| Compound | System | Method | Remark | Interatomic distance from the attacked Zn center to the leaving-group O [Å] | Zn···O separation of the attacked centre and the guest molecule's O [Å] | Separation between the incoming molecule's O and the transferred H [Å] | O···H distance (leaving atom to transferred atom) [Å] |
|---|---|---|---|---|---|---|---|
| ZnSnO₃ glass | reaction Zn-O + H2O → Zn-OH + H-O of one molecule with one Zn-O bond, at one 2 Å bond picked for a low transition state, with the attacked Zn bonded to 4 O, and the leaving O to 2 Zn and 1 Sn at angles of 97° and 125° to the bond, with the molecule beside it, before it reacts | r2SCAN+rVV10 | a learned potential made the glass; other bonds change too | 1.98 | 3.04 | 1.01 | 3.49 |